Computed values

Crystal & Space group & Method & Remark & Highest zone-center phonon [cm-1] \\
\hline
AgSnSb & F-43m & SevenNet-0 (machine-learned potential) & without LO-TO splitting & 97 \\
Sc3RhNi2 & P4/mmm & PET-OMat-S (machine-learned potential) & without LO-TO splitting & 283 \\
ordered Mg$_2$In$_{2.5}$Ga$_{0.5}$ & P4/mmm & PET-OMat-S (machine-learned potential) & without LO-TO splitting & 184 \\
Y$_2$CuGa & P4/mmm & MACE-MPA-0 (machine-learned potential) & without LO-TO splitting & 153 \\
CoNi$_3$ & R$\bar{3}$m & EAM (force field) & without LO-TO splitting & 320 \\
NaSnF$_2$Br & P2$_1$/m & PET-MAD-S 1.6 (machine-learned potential) & without LO-TO splitting & 415 \\
AuCuF$_6$ & R$\bar{3}$ & PET-MAD-S 1.6+D3(BJ) (machine-learned potential) & without LO-TO splitting & 549 \\
TiAgIn & P6$_3$/mmc & DFT-PBEsol & without LO-TO splitting & 197 \\
ZrTiAg & I4mm & EAM (force field) & without LO-TO splitting & 222 \\
Hf2Zr2CN & Cmmm & PET-OMat-S (machine-learned potential) & without LO-TO splitting & 591 \\
La$_3$Pt$_2$NiZnSn$_2$ & Amm2 & MACE-MPA-0 (machine-learned potential) & without LO-TO splitting & 170 \\
dititanium nitride (Ti$_2$N) & P$\bar{3}$1m & MACE-MPA-0 (machine-learned potential) & without LO-TO splitting & 549 \\
Ta$_3$WMo & C2/m & EAM (force field) & without LO-TO splitting & 219 \\
Zr$_2$Pd$_2$Au & Cmcm & EAM (force field) & without LO-TO splitting & 187 \\
Ta$_3$Nb$_2$Au & P4/mmm & PET-OMAD-S (machine-learned potential) & without LO-TO splitting & 195 \\
FeIr$_2$Pt & I$\bar{4}$m2 & DFT-PBEsol & without LO-TO splitting & 212 \\